DFT results

Within LAK ΔSCF on r2SCAN geometries, the metal atom (of those within 4 Å) whose 1s level changes most at an O vacancy (charge +2) in amorphous indium gallium zinc oxide with an atomic ratio of In:Ga:Zn = 4:1:1 (remark: not checked against measurements; a learned potential made the glass; most sites include a lasting rearrangement of the glass) is found to have a 1σ of the In 3d CLS (N = 22 sites with In as that atom) of 0.36 eV. Within HSE06 ΔSCF on r2SCAN geometries, the metal atom (of those within 4 Å) whose 1s level changes most at interstitial H (charge +1) in amorphous indium gallium zinc oxide with an atomic ratio of In:Ga:Zn = 10:1:1 (remark: not checked against measurements; a learned potential made the glass; some sites aren't minima in HSE06; some sites include a lasting rearrangement of the glass) is found to have a 1σ of the In 3d CLS (N = 22 sites with In as that atom) of 0.28 eV. Within r2SCAN ΔSCF, the metal atom (of those within 4 Å) whose 1s level changes most at interstitial H (charge +1) in amorphous In-Zn oxide (In:Zn = 5:1) (remark: not checked against measurements; a learned potential made the glass; some sites include a lasting rearrangement of the glass) is found to have a 1σ of the In 3d CLS (N = 21 sites with In as that atom) of 0.24 eV and a 1σ of the Zn 2p CLS (N = 7 sites with Zn as that atom) of 0.37 eV. The metal atom (of those within 4 Å) whose 1s level changes most at interstitial H (charge +1) in amorphous indium-gallium oxide (3:1 In:Ga) was studied in HSE06 ΔSCF on r2SCAN geometries (remark: not checked against measurements; a learned potential made the glass; some sites include a lasting rearrangement of the glass), where its 1σ of the In 3d CLS (N = 25 sites with In as that atom) equals 0.32 eV. A metal with a share of the trapped electrons at interstitial H (charge -1; with two electrons trapped on metals) in amorphous indium gallium zinc oxide with an atomic ratio of In:Ga:Zn = 3:1:2 was studied in r2SCAN ΔSCF (remark: not checked against measurements; a learned potential made the glass; most sites may ionize in a larger cell; some sites aren't minima in HSE06; most sites include a lasting rearrangement of the glass; most sites are probably less stable than at charge +1), where its 1σ of the In 3d CLS (N = 34 sites with In as that atom) equals 0.30 eV. A metal with a share of the trapped electrons at interstitial H (charge -1; with two electrons trapped on metals) in amorphous indium gallium zinc oxide with an atomic ratio of In:Ga:Zn = 2:3:1 was studied in HSE06 ΔSCF on r2SCAN geometries (remark: not checked against measurements; a learned potential made the glass; some sites may ionize in a larger cell; some sites aren't minima in HSE06; some sites include a lasting rearrangement of the glass; most sites are probably less stable than at charge +1), where its 1σ of the In 3d CLS (N = 33 sites with In as that atom) equals 0.37 eV.